formula  symmetry  method  result
Ba2GeP2  P21/c  r2SCAN+rVV10  hydrostatic pressure coefficient of the energy gap -8.5 meV/GPa; calculated hydrostatic deformation potential of the gap (dE_g/dlnV) 0.36 eV; calculated aV (lowest direct gap) 0.44 eV; incompressibility K 41.9 GPa
triclinic ZnInGaTe3S  P1  r2SCAN+rVV10  hydrostatic pressure coefficient of the energy gap 11.7 meV/GPa; calculated hydrostatic deformation potential of the gap (dE_g/dlnV) -0.41 eV; calculated aV (lowest direct gap) -2.48 eV; incompressibility K 35.4 GPa
CdBe4Te5  I-4m2  r2SCAN+rVV10  hydrostatic pressure coefficient of the energy gap -44.6 meV/GPa; calculated hydrostatic deformation potential of the gap (dE_g/dlnV) 2.52 eV; calculated aV (lowest direct gap) 2.52 eV; incompressibility K 56.6 GPa
MnSn4Te5  I4  r2SCAN+rVV10  hydrostatic pressure coefficient of the energy gap -90.8 meV/GPa; calculated hydrostatic deformation potential of the gap (dE_g/dlnV) 3.76 eV; calculated aV (lowest direct gap) 3.47 eV; logarithmic derivative of the magnetic moment with respect to volume 0.07; incompressibility K 41.4 GPa
BiGa2AlO6  C2/c  r²SCAN  hydrostatic pressure coefficient of the energy gap -26.2 meV/GPa; calculated hydrostatic deformation potential of the gap (dE_g/dlnV) 1.80 eV; calculated aV (lowest direct gap) 1.80 eV; incompressibility K 68.8 GPa
monoclinic YCoF5  C2/c  r2SCAN+U  hydrostatic pressure coefficient of the energy gap -11.0 meV/GPa; calculated hydrostatic deformation potential of the gap (dE_g/dlnV) 1.04 eV; calculated aV (lowest direct gap) 0.99 eV; logarithmic derivative of the magnetic moment with respect to volume 0.02; incompressibility K 95.1 GPa
trigonal GeB2O3F2  P31m  r2SCAN+rVV10  hydrostatic pressure coefficient of the energy gap 29.7 meV/GPa; calculated hydrostatic deformation potential of the gap (dE_g/dlnV) -1.68 eV; calculated aV (lowest direct gap) -1.87 eV; incompressibility K 56.4 GPa
rhombohedral MgZrO3  R-3  r²SCAN  hydrostatic pressure coefficient of the energy gap -0.6 meV/GPa; calculated hydrostatic deformation potential of the gap (dE_g/dlnV) 0.09 eV; calculated aV (lowest direct gap) 0.05 eV; incompressibility K 153 GPa